Computed values

amorphous Al2O3-HfO2-La2O3 (molar ratio 52.8:40:7.2) by r²SCAN (remark: a learned potential made the glass) => static relative permittivity 13.053
amorphous Hf73Sr22Al5 oxide by r²SCAN (remark: a learned potential made the glass) => static relative permittivity 17.485
amorphous B2O3-Al2O3-MgO-SiO2 (molar ratio 44.4:14.3:28.6:12.7) by r²SCAN (remark: a learned potential made the glass) => static relative permittivity 5.844
amorphous Si0.14B0.5N0.3H0.06 (2.748 g/cm3) by r²SCAN (remark: a learned potential made the glass) => static relative permittivity 13.776
amorphous Si71B21Y8 oxynitride with 64% N by r²SCAN (remark: a learned potential made the glass) => static relative permittivity 7.486
amorphous Si0.43B0.31Al0.2Y0.06O0.77N0.63 by r²SCAN (remark: a learned potential made the glass) => static relative permittivity 7.023
amorphous Se75Ge17Sb8 by r²SCAN (remark: a learned potential made the glass) => static relative permittivity 10.366
amorphous Nb2O5-La2O3-Ta2O5-SiO2 (molar ratio 73.6:7.5:7.5:11.3) by r²SCAN (remark: a learned potential made the glass) => static relative permittivity 20.403